Calculated properties

r²SCAN run on Zn2P2Se6 in R-3 finished: splitting between the top two valence bands at the VBM = 0.65 eV, smallest splitting between the lowest and next conduction bands near the conduction band minimum = 0.68 eV, minimum splitting between the top two valence bands near the VBM = 0.33 eV, average in-plane hole effective mass (r2SCAN) = 0.50 m_0
r2SCAN+U+rVV10 run on GaCrO3 in R3c finished: formation energy = -2.27 eV/atom